Computed values

Re-substituted InGaZnO4 (R3m, 11.1% of the Ga sublattice, 1.4×10²¹ cm⁻³) (crystal with Ga and Zn in separate layers, periodic array of neutral dopants, at the undoped r2SCAN lattice, site symmetry m, no spin-orbit coupling) was studied in r2SCAN meta-GGA (remark: not checked against measurements; another form is close in energy, and other methods may prefer it), where its change in VBM energy due to doping, with the host atom cores as reference equals -0.033 eV, its Bloch character retained by the valence band edge equals 91 %, its Re-projected weight of the valence-band edge equals 0.9 % and its valence-band-edge spin splitting ΔE_v (minority − majority) equals 0.036 eV.
Within LAK on r²SCAN geometries, the R3m phase of InGaZnO4 with tungsten impurities occupying 4% of the indium lattice sites (4.9×10²⁰ per cm³) (crystal with Ga and Zn in separate layers, periodic array of neutral dopants, at the undoped r2SCAN lattice, site symmetry 3m, no spin-orbit coupling) (remark: not checked against measurements; dopant states pin the Fermi level, so the carrier count is an estimate) is found to have a change in VBM energy due to doping, with the host atom cores as reference of -0.002 eV, a Bloch character retained by the valence band edge of 99 %, a W-projected weight of the valence-band edge of 0.0 %, a valence-band-edge spin splitting ΔE_v (minority − majority) of 0.001 eV, an energy shift of the bottom of the conduction band on doping, with the cores of the host atoms lined up of 0.001 eV and a retained spectral weight at the conduction band minimum (CBM) of 87 %.
F-43m InSb containing 4.5×10²⁰ cm⁻³ of N_Sb defects (3.12% of Sb sites) (periodic array of neutral dopants, at the undoped r2SCAN+rVV10 lattice, no spin-orbit coupling) was studied in HSE06 on r²SCAN geometries (remark: not checked against measurements; the doped cell's gap is inverted; the doped cell is a semimetal), where its change in VBM energy due to doping, with the host atom cores as reference equals -0.034 eV, its Bloch character retained by the valence band edge equals 93 %, its N-projected weight of the valence-band edge equals 0.9 %, its energy shift of the bottom of the conduction band on doping, with the cores of the host atoms lined up equals -0.548 eV, its retained spectral weight at the conduction band minimum (CBM) equals 64 % and its projection of the CBM state onto N equals 3.4 %.
rutile GeO2 (P42/mnm) containing 2.2×10²¹ cm⁻³ substitutional Ti on Ge sites (6.25% site fraction) (periodic array of neutral dopants, at the undoped r2SCAN lattice, no spin-orbit coupling) was studied in LAK on r²SCAN geometries (remark: not checked against measurements), where its change in VBM energy due to doping, with the host atom cores as reference equals -0.006 eV, its Bloch character retained by the valence band edge equals 100 %, its Ti-projected weight of the valence-band edge equals 0.1 %, its energy shift of the bottom of the conduction band on doping, with the cores of the host atoms lined up equals 0.285 eV, its retained spectral weight at the conduction band minimum (CBM) equals 90 % and its projection of the CBM state onto Ti equals 1.9 %.
Within TASK on r²SCAN geometries, Ge (Fd-3m) with Be on 0.781% of the Ge sites (3.4×10²⁰ cm⁻³) (periodic array of neutral dopants, at the undoped r2SCAN lattice, no spin-orbit coupling, conduction band edge taken at L) (remark: not checked against measurements) is found to have a change in VBM energy due to doping, with the host atom cores as reference of 0.091 eV, a Bloch character retained by the valence band edge of 97 %, a Be-projected weight of the valence-band edge of 1.1 %, an energy shift of the bottom of the conduction band on doping, with the cores of the host atoms lined up of 0.047 eV, a retained spectral weight at the conduction band minimum (CBM) of 98 % and a projection of the CBM state onto Be of 0.2 %.
Within r2SCAN meta-GGA, F-43m GaSb containing 5.5×10²⁰ cm⁻³ of Sc_Ga defects (3.12% of Ga sites) (periodic array of neutral dopants, at the undoped r2SCAN+rVV10 lattice, no spin-orbit coupling) (remark: not checked against measurements) is found to have a change in VBM energy due to doping, with the host atom cores as reference of -0.080 eV, a Bloch character retained by the valence band edge of 94 %, a Sc-projected weight of the valence-band edge of 4.5 %, an energy shift of the bottom of the conduction band on doping, with the cores of the host atoms lined up of 0.051 eV, a retained spectral weight at the conduction band minimum (CBM) of 90 % and a projection of the CBM state onto Sc of 0.0 %.
Sb-doped In2O3 (Ia-3, 4.8×10²⁰ cm⁻³, 1.56% of In sites substituted) (periodic array of neutral dopants, site beside 6 O, at the undoped r2SCAN lattice, no spin-orbit coupling) was studied in LAK on r²SCAN geometries (remark: not checked against measurements), where its change in VBM energy due to doping, with the host atom cores as reference equals -0.017 eV, its Bloch character retained by the valence band edge equals 92 %, its Sb-projected weight of the valence-band edge equals 0.0 %, its energy shift of the bottom of the conduction band on doping, with the cores of the host atoms lined up equals -0.109 eV, its retained spectral weight at the conduction band minimum (CBM) equals 97 % and its projection of the CBM state onto Sb equals 2.7 %.
Within LAK on r²SCAN geometries, F-43m AlSb containing 2.7×10²⁰ cm⁻³ of Si_Al defects (1.56% of Al sites) (periodic array of neutral dopants, at the undoped r2SCAN+rVV10 lattice, no spin-orbit coupling) (remark: not checked against measurements) is found to have a change in VBM energy due to doping, with the host atom cores as reference of -0.013 eV, a Bloch character retained by the valence band edge of 99 % and a Si-projected weight of the valence-band edge of 0.2 %.
Within r2SCAN meta-GGA, Zn2SnO4 (P4122) with Sb at 1.5×10²¹ cm⁻³ on 12.5% of Sn sites (periodic array of neutral dopants, at the undoped r2SCAN lattice, no spin-orbit coupling) (remark: not checked against measurements) is found to have a change in VBM energy due to doping, with the host atom cores as reference of -0.058 eV, a Bloch character retained by the valence band edge of 99 %, a Sb-projected weight of the valence-band edge of 0.1 %, an energy shift of the bottom of the conduction band on doping, with the cores of the host atoms lined up of -0.159 eV, a retained spectral weight at the conduction band minimum (CBM) of 98 % and a projection of the CBM state onto Sb of 5.8 %.
the P-4m2 phase of InAlP2 with beryllium substituted for 6.25% of its indium atoms (6.8×10²⁰ dopants per cm³) (ordered alloy, periodic array of neutral dopants, at the undoped r2SCAN lattice, no spin-orbit coupling) was studied in r2SCAN meta-GGA (remark: not checked against measurements), where its change in VBM energy due to doping, with the host atom cores as reference equals 0.046 eV, its Bloch character retained by the valence band edge equals 98 %, its Be-projected weight of the valence-band edge equals 0.5 %, its energy shift of the bottom of the conduction band on doping, with the cores of the host atoms lined up equals 0.064 eV, its retained spectral weight at the conduction band minimum (CBM) equals 99 % and its projection of the CBM state onto Be equals 0.9 %.
Re-substituted InGaZnO4 (R3m, 11.1% of the Zn sublattice, 1.4×10²¹ cm⁻³) (crystal with Ga and Zn in separate layers, periodic array of neutral dopants, at the undoped r2SCAN lattice, site symmetry 1, no spin-orbit coupling) was studied in LAK on r²SCAN geometries (remark: not checked against measurements; another form is close in energy, and other methods may prefer it), where its change in VBM energy due to doping, with the host atom cores as reference equals -0.136 eV, its Bloch character retained by the valence band edge equals 68 %, its Re-projected weight of the valence-band edge equals 1.0 %, its valence-band-edge spin splitting ΔE_v (minority − majority) equals 0.053 eV, its energy shift of the bottom of the conduction band on doping, with the cores of the host atoms lined up equals 0.137 eV and its retained spectral weight at the conduction band minimum (CBM) equals 52 %.
heavily sulfur-doped 4H-SiC (P6_3mc) with 1.56% carbon-site substitution (7.6×10²⁰ cm⁻³) (periodic array of neutral dopants, site beside 4 Si (hexagonal), at the undoped r2SCAN lattice, site symmetry m, no spin-orbit coupling) was studied in r2SCAN meta-GGA (remark: not checked against measurements; another form is close in energy, and other methods may prefer it), where its change in VBM energy due to doping, with the host atom cores as reference equals -0.028 eV, its Bloch character retained by the valence band edge equals 97 %, its S-projected weight of the valence-band edge equals 1.3 %, its energy shift of the bottom of the conduction band on doping, with the cores of the host atoms lined up equals -0.041 eV, its retained spectral weight at the conduction band minimum (CBM) equals 75 % and its projection of the CBM state onto S equals 1.8 %.
AlN (P63mc) with Sn on 1.39% of the Al sites (6.7×10²⁰ cm⁻³) (periodic array of neutral dopants, at the undoped r2SCAN lattice, no spin-orbit coupling) was studied in TASK on r²SCAN geometries (remark: not checked against measurements), where its change in VBM energy due to doping, with the host atom cores as reference equals -0.003 eV, its Bloch character retained by the valence band edge equals 94 %, its Sn-projected weight of the valence-band edge equals 0.8 % and its valence-band-edge spin splitting ΔE_v (minority − majority) equals 0.028 eV.
Within HSE06 on r²SCAN geometries, Si3Ge (P-4m2) with P on 1.04% of the Si sites (3.8×10²⁰ cm⁻³) (ordered alloy, periodic array of neutral dopants, site beside 4 Si, at the undoped r2SCAN lattice, site symmetry -42m, no spin-orbit coupling) (remark: not checked against measurements; another form is close in energy, and other methods may prefer it) is found to have a change in VBM energy due to doping, with the host atom cores as reference of -0.023 eV, a Bloch character retained by the valence band edge of 99 %, a P-projected weight of the valence-band edge of 0.5 %, an energy shift of the bottom of the conduction band on doping, with the cores of the host atoms lined up of -0.035 eV, a retained spectral weight at the conduction band minimum (CBM) of 100 % and a projection of the CBM state onto P of 0.6 %.
F-43m SiGe containing 7.3×10²⁰ cm⁻³ of S_Si defects (3.12% of Si sites) (ordered alloy, periodic array of neutral dopants, at the undoped r2SCAN lattice, site symmetry -43m, no spin-orbit coupling) was studied in LAK on r²SCAN geometries (remark: not checked against measurements; another form is close in energy, and other methods may prefer it; its carriers are neither clearly free nor bound), where its change in VBM energy due to doping, with the host atom cores as reference equals -0.100 eV, its Bloch character retained by the valence band edge equals 96 % and its S-projected weight of the valence-band edge equals 1.7 %.
Within HSE06 on r²SCAN geometries, BAs:O (F-43m, [O] = 1.1×10²¹ cm⁻³, 3.12% of the As sublattice) (periodic array of neutral dopants, at the undoped r2SCAN lattice, site symmetry mm2, no spin-orbit coupling) (remark: not checked against measurements; another form is close in energy, and other methods may prefer it) is found to have a change in VBM energy due to doping, with the host atom cores as reference of -0.086 eV, a Bloch character retained by the valence band edge of 72 %, an O-projected weight of the valence-band edge of 2.4 % and a valence-band-edge spin splitting ΔE_v (minority − majority) of -0.032 eV.
F-43m InSb containing 9.0×10²⁰ cm⁻³ of Cd_In defects (6.25% of In sites) (periodic array of neutral dopants, at the undoped r2SCAN+rVV10 lattice, no spin-orbit coupling) was studied in LAK on r²SCAN geometries (remark: not checked against measurements), where its change in VBM energy due to doping, with the host atom cores as reference equals 0.108 eV, its Bloch character retained by the valence band edge equals 98 %, its Cd-projected weight of the valence-band edge equals 2.2 %, its energy shift of the bottom of the conduction band on doping, with the cores of the host atoms lined up equals 0.116 eV, its retained spectral weight at the conduction band minimum (CBM) equals 98 % and its projection of the CBM state onto Cd equals 2.2 %.
F-43m GaP containing 7.7×10²⁰ cm⁻³ of Mg_Ga defects (3.12% of Ga sites) (periodic array of neutral dopants, at the undoped r2SCAN lattice, no spin-orbit coupling) was studied in LAK on r²SCAN geometries (remark: not checked against measurements), where its change in VBM energy due to doping, with the host atom cores as reference equals 0.067 eV, its Bloch character retained by the valence band edge equals 97 %, its Mg-projected weight of the valence-band edge equals 0.5 %, its energy shift of the bottom of the conduction band on doping, with the cores of the host atoms lined up equals 0.057 eV, its retained spectral weight at the conduction band minimum (CBM) equals 97 % and its projection of the CBM state onto Mg equals 0.3 %.
Within LAK on r²SCAN geometries, F-43m GaP containing 7.7×10²⁰ cm⁻³ of Be_Ga defects (3.12% of Ga sites) (periodic array of neutral dopants, at the undoped r2SCAN lattice, no spin-orbit coupling) (remark: not checked against measurements) is found to have a change in VBM energy due to doping, with the host atom cores as reference of 0.059 eV, a Bloch character retained by the valence band edge of 99 %, a Be-projected weight of the valence-band edge of 0.7 %, an energy shift of the bottom of the conduction band on doping, with the cores of the host atoms lined up of 0.058 eV, a retained spectral weight at the conduction band minimum (CBM) of 99 % and a projection of the CBM state onto Be of 0.5 %.
F-43m BP containing 6.7×10²⁰ cm⁻³ of S_P defects (1.56% of P sites) (periodic array of neutral dopants, at the undoped r2SCAN lattice, no spin-orbit coupling) was studied in r2SCAN meta-GGA (remark: not checked against measurements), where its change in VBM energy due to doping, with the host atom cores as reference equals -0.038 eV, its Bloch character retained by the valence band edge equals 99 %, its S-projected weight of the valence-band edge equals 0.4 %, its energy shift of the bottom of the conduction band on doping, with the cores of the host atoms lined up equals -0.057 eV, its retained spectral weight at the conduction band minimum (CBM) equals 98 % and its projection of the CBM state onto S equals 2.6 %.
Within HSE06 on r²SCAN geometries, Pb-substituted InGaZnO4 (R3m, 11.1% of the In sublattice, 1.4×10²¹ cm⁻³) (crystal with Ga and Zn in separate layers, periodic array of neutral dopants, at the undoped r2SCAN lattice, no spin-orbit coupling) (remark: not checked against measurements) is found to have a change in VBM energy due to doping, with the host atom cores as reference of 0.002 eV, a Bloch character retained by the valence band edge of 99 %, a Pb-projected weight of the valence-band edge of 0.1 % and a valence-band-edge spin splitting ΔE_v (minority − majority) of 0.013 eV.
β-Ga2O3 (space group C2/m) doped with 1.6×10²¹ cm⁻³ Ta (4.17% substitution on the Ga sublattice) (periodic array of neutral dopants, site beside 6 O, at the undoped r2SCAN lattice, site symmetry m, no spin-orbit coupling) was studied in HSE06 on r²SCAN geometries (remark: not checked against measurements), where its change in VBM energy due to doping, with the host atom cores as reference equals -0.076 eV, its Bloch character retained by the valence band edge equals 94 %, its Ta-projected weight of the valence-band edge equals 0.0 %, its energy shift of the bottom of the conduction band on doping, with the cores of the host atoms lined up equals -0.099 eV, its retained spectral weight at the conduction band minimum (CBM) equals 90 % and its projection of the CBM state onto Ta equals 4.3 %.
Within LAK on r²SCAN geometries, F-43m AlAs containing 6.8×10²⁰ cm⁻³ of Be_Al defects (3.12% of Al sites) (periodic array of neutral dopants, at the undoped r2SCAN lattice, no spin-orbit coupling) (remark: not checked against measurements) is found to have a change in VBM energy due to doping, with the host atom cores as reference of 0.090 eV, a Bloch character retained by the valence band edge of 99 %, a Be-projected weight of the valence-band edge of 1.0 %, an energy shift of the bottom of the conduction band on doping, with the cores of the host atoms lined up of 0.068 eV, a retained spectral weight at the conduction band minimum (CBM) of 100 % and a projection of the CBM state onto Be of 0.8 %.
Ge-doped In2O3 (Ia-3, 4.8×10²⁰ cm⁻³, 1.56% of In sites substituted) (periodic array of neutral dopants, site beside 6 O, at the undoped r2SCAN lattice, site symmetry -3, no spin-orbit coupling) was studied in r2SCAN meta-GGA (remark: not checked against measurements; another form is close in energy, and other methods may prefer it), where its change in VBM energy due to doping, with the host atom cores as reference equals -0.006 eV, its Bloch character retained by the valence band edge equals 95 %, its Ge-projected weight of the valence-band edge equals 0.0 %, its energy shift of the bottom of the conduction band on doping, with the cores of the host atoms lined up equals -0.059 eV, its retained spectral weight at the conduction band minimum (CBM) equals 99 % and its projection of the CBM state onto Ge equals 1.1 %.
ZnSe (F-43m) with As on 6.25% of the Se sites (1.4×10²¹ cm⁻³) (periodic array of neutral dopants, at the undoped r2SCAN lattice, no spin-orbit coupling) was studied in HSE06 on r²SCAN geometries (remark: not checked against measurements), where its change in VBM energy due to doping, with the host atom cores as reference equals 0.315 eV, its Bloch character retained by the valence band edge equals 81 %, its As-projected weight of the valence-band edge equals 16 %, its energy shift of the bottom of the conduction band on doping, with the cores of the host atoms lined up equals 0.128 eV, its retained spectral weight at the conduction band minimum (CBM) equals 99 % and its projection of the CBM state onto As equals 3.1 %.
F-43m InP containing 3.1×10²⁰ cm⁻³ of Y_In defects (1.56% of In sites) (periodic array of neutral dopants, at the undoped r2SCAN+rVV10 lattice, no spin-orbit coupling) was studied in TASK on r²SCAN geometries (remark: not checked against measurements), where its change in VBM energy due to doping, with the host atom cores as reference equals -0.028 eV, its Bloch character retained by the valence band edge equals 98 %, its Y-projected weight of the valence-band edge equals 0.8 %, its energy shift of the bottom of the conduction band on doping, with the cores of the host atoms lined up equals 0.025 eV, its retained spectral weight at the conduction band minimum (CBM) equals 97 % and its projection of the CBM state onto Y equals 0.1 %.
Within TASK on r²SCAN geometries, the P-4m2 phase of Si3Ge with sulfur substituted for 6.25% of its germanium atoms (7.5×10²⁰ dopants per cm³) (ordered alloy, periodic array of neutral dopants, at the undoped r2SCAN lattice, no spin-orbit coupling) (remark: not checked against measurements; its carriers are neither clearly free nor bound) is found to have a change in VBM energy due to doping, with the host atom cores as reference of -0.118 eV, a Bloch character retained by the valence band edge of 95 % and a S-projected weight of the valence-band edge of 1.8 %.
3C-SiC (space group F-43m) doped with 1.5×10²¹ cm⁻³ Be occupying 3.12% of the Si sites (periodic array of neutral dopants, at the undoped r2SCAN lattice, site symmetry 3m, no spin-orbit coupling) was studied in LAK on r²SCAN geometries (remark: not checked against measurements; another form is close in energy, and other methods may prefer it), where its change in VBM energy due to doping, with the host atom cores as reference equals 0.112 eV, its Bloch character retained by the valence band edge equals 82 %, its Be-projected weight of the valence-band edge equals 3.0 %, its valence-band-edge spin splitting ΔE_v (minority − majority) equals -0.075 eV, its energy shift of the bottom of the conduction band on doping, with the cores of the host atoms lined up equals 0.145 eV and its retained spectral weight at the conduction band minimum (CBM) equals 99 %.
InP (F-43m) with Hf on 3.12% of the In sites (6.1×10²⁰ cm⁻³) (periodic array of neutral dopants, at the undoped r2SCAN+rVV10 lattice, no spin-orbit coupling) was studied in LAK on r²SCAN geometries (remark: not checked against measurements; dopant states pin the Fermi level, so the carrier count is an estimate), where its change in VBM energy due to doping, with the host atom cores as reference equals -0.094 eV, its Bloch character retained by the valence band edge equals 93 %, its Hf-projected weight of the valence-band edge equals 1.8 %, its valence-band-edge spin splitting ΔE_v (minority − majority) equals 0.007 eV, its energy shift of the bottom of the conduction band on doping, with the cores of the host atoms lined up equals 0.043 eV and its retained spectral weight at the conduction band minimum (CBM) equals 97 %.
Within LAK on r²SCAN+rVV10 geometries, 2H-MoSe2 (P63/mmc) doped on the Se site to O/(O + Se) = 6.25% (2.0×10²¹ cm⁻³) (bulk layered crystal, periodic array of neutral dopants, at the undoped r2SCAN+rVV10 lattice, no spin-orbit coupling) (remark: not checked against measurements) is found to have a change in VBM energy due to doping, with the host atom cores as reference of 0.164 eV, a Bloch character retained by the valence band edge of 83 %, an O-projected weight of the valence-band edge of 8.2 %, an energy shift of the bottom of the conduction band on doping, with the cores of the host atoms lined up of 0.102 eV, a retained spectral weight at the conduction band minimum (CBM) of 85 % and a projection of the CBM state onto O of 1.1 %.
Within r2SCAN meta-GGA, diamond (space group Fd-3m) doped with 3.12 at.% substitutional arsenic on carbon sites (5.5×10²¹ atoms/cm³) (periodic array of neutral dopants, at the undoped r2SCAN lattice, no spin-orbit coupling) (remark: not checked against measurements) is found to have a change in VBM energy due to doping, with the host atom cores as reference of -0.005 eV, a Bloch character retained by the valence band edge of 95 %, an As-projected weight of the valence-band edge of 4.8 %, an energy shift of the bottom of the conduction band on doping, with the cores of the host atoms lined up of -0.358 eV, a retained spectral weight at the conduction band minimum (CBM) of 96 % and a projection of the CBM state onto As of 14 %.
Within LAK on r²SCAN geometries, GaAlAs2 (P-4m2) containing 1.4×10²¹ Mg atoms/cm³ in place of 12.5% of the Al atoms (ordered alloy, periodic array of neutral dopants, at the undoped r2SCAN lattice, no spin-orbit coupling) (remark: not checked against measurements) is found to have a change in VBM energy due to doping, with the host atom cores as reference of 0.117 eV, a Bloch character retained by the valence band edge of 95 %, a Mg-projected weight of the valence-band edge of 0.9 %, an energy shift of the bottom of the conduction band on doping, with the cores of the host atoms lined up of 0.070 eV, a retained spectral weight at the conduction band minimum (CBM) of 98 % and a projection of the CBM state onto Mg of 0.2 %.